DFT results

tetragonal NaMgSb in P4/nmm, temperature: 900, bands: hse06, carriers: holes, doping: 19 by AMSET without the carriers' screening of phonons (r2SCAN's bands fitted to HSE06's, with spin-orbit coupling) -> Seebeck coefficient with 10¹⁹ holes per cm³ at 900 K by AMSET 497 μV/K, peak power factor with holes at 900 K by AMSET 17.9 μW/(cm K²), peak power factor with holes at 900 K by AMSET along the best axis 26.1 μW/(cm K²), ratio of the best axis's peak power factor with holes at 900 K by AMSET to the worst axis's at that doping 15.7, peak figure of merit with holes at 900 K for an assumed lattice 0.85
orthorhombic barium cyanamide in Pnma by r2SCAN+rVV10 -> energy of formation -0.97 eV/atom; vs experiment: BaCN2 (phase not stated): formation enthalpy -63.6 kcal/mol (298 K)
In3SnO6 in Ia-3 by r2SCAN meta-GGA -> resistivity times mean free path 39.8 10⁻¹⁶ Ω m², resistivity times mean free path, along the best axis 39.8 10⁻¹⁶ Ω m², resistivity times mean free path, along the worst axis 39.8 10⁻¹⁶ Ω m², spin polarisation of the current, negative for the minority spin 0.00 %
cubic Sc₂NiAl in Fm-3m by r2SCAN meta-GGA -> energy of formation -0.41 eV/atom
Ti4C3S in P63/mmc by r2SCAN meta-GGA -> resistivity at 300 K of a square wire 8 nm wide in r2SCAN, with any correction for spin-orbit coupling 67.3 μΩ cm, Drude lifetime of the electrons at 300 K in r2SCAN, with any correction for spin-orbit coupling 38.3 fs, phonon-limited resistivity at 77 K by Ziman's formula in r2SCAN, with any correction for spin-orbit coupling 1.43 μΩ cm, plasma energy in r2SCAN, with any correction for spin-orbit coupling 2.06 eV, rise of the phonon-limited resistivity with temperature at 300 K in r2SCAN, with any correction for spin-orbit coupling 0.487 % per K, ratio of the highest to the lowest resistivity by direction in r2SCAN, with any correction for spin-orbit coupling 1.10
monoclinic LuHgF₅ in C2/c by PBE0 -> volume 17.9 Å³/atom
cubic potassium tantalate in Pm-3m, (211) facet by r2SCAN meta-GGA -> surface energy 1.07 J/m2
tetragonal ScGaAl₂ in P4/mmm, (111) facet by r2SCAN meta-GGA -> surface energy 1.18 J/m2
monoclinic CaCo₂O₄ in P2/m, (001) facet, no spin by r2SCAN+rVV10 -> surface energy 1.41 J/m2
cubic Rb₂LiGaF₆ in Fm-3m by r2SCAN meta-GGA -> density 4.42 g/cm³, energy above competing phases 9 meV/atom, cohesive energy 4.18 eV/atom
tetragonal zirconium silicate in I4₁/amd by DD-RSH-CAM with spin-orbit coupling -> computed excess of the least direct gap over the band gap by DD-RSH-CAM 0.32 eV
tetragonal Be₃In₂Te₄ in I-4m2 by r2SCAN meta-GGA -> computed band gap 0.00 eV
monoclinic Sc₁₀O₆Se₉ in C2/m, (132) facet by r2SCAN+rVV10 -> surface energy 0.63 J/m2
WBSe3 in P-3m1 by DD-r2SCANH with spin-orbit coupling -> excess of the least direct gap over the band gap by DD-r2SCANH 0.23 eV
orthorhombic Ge₂ON₂ in Cmc2₁ by HSE06 hybrid DFT -> computed band gap 4.45 eV
tetragonal Sc₄SiSe₃ in I4/mmm by DFT (PBEsol) -> density 4.69 g/cm³, energy above competing phases 16 meV/atom, states at Fermi level 0.41 per eV per atom
monoclinic AgZnGeTe₃ in P2₁/c by r2SCAN meta-GGA -> net moment 0.00 μB/atom
monoclinic Ca₂ScIn₂GaO₈ in P2₁/m by HSE06 hybrid DFT -> computed band gap 4.35 eV
tetragonal ordered Hg₀.₅Cd₀.₅I₂ in P-4m2 by r2SCAN meta-GGA -> volume 43.2 Å³/atom
rhombohedral Y₆MgC₃S₄ in R-3m, wavelength: 850, thickness: 600, diameter: 5, bias: 1.2, gap: HSE06, bands: hse06 by HSE06, with r2SCAN's spin-orbit correction -> computed band gap in the photodiode 0.66 eV
Ca3InN in Pm-3m by r2SCAN meta-GGA -> density 3.46 g/cm³, energy above competing phases 52 meV/atom, cohesive energy 3.46 eV/atom, states at Fermi level 0.59 per eV per atom
orthorhombic Ti₃O₃N₂ in Cmcm, gap: HSE06, wavelength: 365, period: 100, width: 30, height: 150 by r2SCAN with the gap of HSE06, with independent particles -> film's refractive index n at 365 nm 3.36, film's extinction coefficient k at 365 nm 0.34
rhombohedral MgFe₂PdO₆ in R3 by r2SCAN+U -> net moment 0.00 μB/atom
ZnInGaGeAs4 in Pc by HSE06 hybrid DFT -> net moment 0.00 μB/atom